DFT results

- amorphous HfO2 with 6.7 OH per nm², reaction [C2H2N3]* + HfCp(NMe2)3 → NMe2* + [C2H2N3]Hf(C5H5)(NMe2)2* (HfCp(NMe2)3 = (cyclopentadienyl)tris(dimethylamido)hafnium) at a full inhibitor layer of 1,2,4-triazole (bound by triazole + OH* → C2H2N3* + H2O; 4.2 per nm²), 1.19 nm² cell: optB88-vdW//r2SCAN+rVV10 (remark: not checked against measurements; one patch of a glass that a learned potential made) energy of the adsorbed products relative to the separated reactants -0.73 eV